Simulation summary

BaAgS2 (P4/mmm) was studied in r2SCAN+rVV10, where its R at λ = 450 nm equals 11 %, its R at λ = 550 nm equals 34 %, its R at λ = 633 nm equals 44 % and its R at λ = 650 nm equals 44 %.
monoclinic InPd2Pt6 (C2/m) was studied in r2SCAN, where its R at λ = 450 nm equals 64 %, its R at λ = 550 nm equals 69 %, its R at λ = 633 nm equals 72 % and its R at λ = 650 nm equals 72 %.
Within r2SCAN, hexagonal Cu2SnY (P6_3/mmc) is found to have a R at λ = 450 nm of 55 %, a R at λ = 550 nm of 46 %, a R at λ = 633 nm of 40 % and a R at λ = 650 nm of 40 %.
monoclinic AsHfNiZr (P2_1/m) was studied in r2SCAN, where its R at λ = 450 nm equals 42 %, its R at λ = 550 nm equals 41 %, its R at λ = 633 nm equals 46 % and its R at λ = 650 nm equals 47 %.
Within r2SCAN, monoclinic CuSSe (P2/m) is found to have a R at λ = 450 nm of 27 %, a R at λ = 550 nm of 18 %, a R at λ = 633 nm of 23 % and a R at λ = 650 nm of 26 %.
Within r2SCAN, hexagonal HfZr5 (P-62m) is found to have a R at λ = 450 nm of 61 %, a R at λ = 550 nm of 64 %, a R at λ = 633 nm of 61 % and a R at λ = 650 nm of 61 %.
Within r2SCAN, orthorhombic AgIn2La8 (Immm) is found to have a R at λ = 450 nm of 61 %, a R at λ = 550 nm of 63 %, a R at λ = 633 nm of 64 % and a R at λ = 650 nm of 65 %.
Within r2SCAN, orthorhombic B4OsTb (Pbam) is found to have a R at λ = 450 nm of 42 %, a R at λ = 550 nm of 39 %, a R at λ = 633 nm of 39 % and a R at λ = 650 nm of 39 %.
tetragonal GaIr4La2Si3 (P-4m2) was studied in r2SCAN, where its R at λ = 450 nm equals 44 %, its R at λ = 550 nm equals 48 %, its R at λ = 633 nm equals 51 % and its R at λ = 650 nm equals 53 %.
Sc8SiSe4S3 (R-3m) was studied in r2SCAN, where its R at λ = 450 nm equals 26 %, its R at λ = 550 nm equals 31 %, its R at λ = 633 nm equals 31 % and its R at λ = 650 nm equals 33 %.
monoclinic La3Ni2Zn4 (C2/m) was studied in r2SCAN, where its R at λ = 450 nm equals 61 %, its R at λ = 550 nm equals 59 %, its R at λ = 633 nm equals 61 % and its R at λ = 650 nm equals 62 %.
tetragonal Sb2SiTi5 (I4/mcm) was studied in r2SCAN, where its R at λ = 450 nm equals 46 %, its R at λ = 550 nm equals 43 %, its R at λ = 633 nm equals 46 % and its R at λ = 650 nm equals 47 %.